First-principles data

We ran r²SCAN + T-matrix and Boltzmann transport on a P(Sb) center in GaSb-I (neutral charge state, defect density 1×10²⁰ cm⁻³) (remark: this method missed its lab check) and found that its mean phonon-defect scattering rate from the mass change alone (0.5 THz) is 0.030 ns⁻¹, its mean phonon-defect scattering rate from the mass change alone (1 THz) is 0.53 ns⁻¹, its mean phonon-defect scattering rate from the mass change alone (1.5 THz) is 5.1 ns⁻¹, its mean phonon-defect scattering rate from the mass change alone (2 THz) is 24 ns⁻¹ and its mean phonon-defect scattering rate from the mass change alone (3 THz) is 13 ns⁻¹.
We ran DFT (PBEsol) on wz-AlN with a cation-site Sb concentration of 16.7% (σ = 0, single SQS configuration, Al40Sb8N48) (remark: the same calculation in r2SCAN+rVV10 missed its lab check; the gap is narrow, which makes responses unsure) and found that its optical permittivity perpendicular to c is 6.97 and its optical permittivity along c is 8.29.
When the electron-induced dipolar dissociation of gaseous SnCl(OH)2 into Cl⁻ and Sn(OH)2⁺ is calculated with r²SCAN-D4//ωB97X-D3(BJ) (remark: not checked against measurements), the thermochemical threshold energy at 0 K is 7.72 eV.
We ran r2SCAN meta-GGA on an Cu atom occupying an Ni site in amorphous Ni60Nb40 (mean value over the sites sampled) (remark: this method missed its lab check; a learned potential made the glass; only 2 sites gave a value; sites were chosen for an easy hop of the host's atom) and found that its activation energy of the vacancy hop relative to Ni's own (barrier difference less binding) is -0.16 eV.
We ran ωB97X-D3(BJ) on the gas-phase reaction CH3CH2OH + cyclo[NHSiH2NHSiH2] → CH3CH2OSiH2NHSiH2NH2 (second reactant: a molecular model of a silazane ring of two Si; surface modeled: silicon nitride) and found that its Hirshfeld charge on the Si at the reaction site in the product is 0.42 e.
When aqueous [MoO2(O2)2]²⁻ (roughly pentagonal pyramidal, singlet, ligand bound by 4 O; ligand, in any protonation state: peroxide) is calculated with B3LYP-D4/C-PCM with no outer waters, the highest harmonic wavenumber is 929 cm-1.
When one bismuth atom on free-standing monolayer 1H-MoSe2 with one molybdenum vacancy is calculated with r²SCAN+rVV10 (remark: not checked against measurements; a trap on the path costs more to leave; assumes that the spin changes freely; leaving the opening costs more), the barrier to pass through the sheet from where it lands is 1.29 eV.
We ran ωB97X-D3(BJ) on gaseous Hf(CH2SiH2CH2SiH2(cyclo[CHCHCHCHCH]))Cl3 and found that its dipole moment is 3.85 D.
We ran HSE06 on r²SCAN+rVV10 geometries on Y-doped tetragonal (P42/nmc) Hf0.5Zr0.5O2 with Y on 6.25% of cation sites and compensating vacancies on 1.56% of O sites (ε_xx = ε_yy = +2% referred to the polar phase's (001) plane, this phase's own lowest-energy orientation, one SQS realization, Hf15Zr15Y2O63) (remark: the same calculation in r2SCAN+rVV10 missed its lab check; the tetragonal cell is distorted, and is tetragonal only on average) and found that its energy relative to the polar Pca21 film is -41.0 meV per formula unit.
We ran optB88-vdW//rev-vdW-DF2 on the elementary step Al(C2H5)Br* + * → Al(C2H5)* + Br* on Al3Ta(110) with Al termination (remark: this method puts whole depositions too far uphill) and found that its reaction energy (each species adsorbed separately) is 0.40 eV.
We ran r2SCAN meta-GGA on a Ga atom (bonded to 4 O; 2.98 Å from the defect) at an O vacancy holding one H (charge -1; as H on metal; the missing O was bonded to 1 In, 1 Ga and 1 Zn; nearest metals Zn at 2.0 Å, In at 2.1 Å, Ga at 2.2 Å, Ga at 2.6 Å and Ga at 2.9 Å) in am-InGaZnO4 (remark: such values missed their lab check; a learned potential made the glass; it may ionize in a larger cell; metals trap two of the electrons, and in HSE06 such forms are almost never as stable as charge +1) and found that its quadrupole coupling C_Q of ⁷¹Ga is 12.5 MHz and its field-gradient asymmetry η is 0.37.
We ran r²SCAN ΔSCF on r²SCAN+rVV10 geometries on an F atom (bonded to W; one of 4 alike) of intact adsorbed WF6 on p(2×1)-O/Mo(110) (0.5 ML, threefold hollow) (coverage = 0.89/nm2) (remark: its lab check passed, but had no case like this) and found that its core-level F 1s binding energy (from the Fermi level, calibrated to one measured line) is 684.32 eV.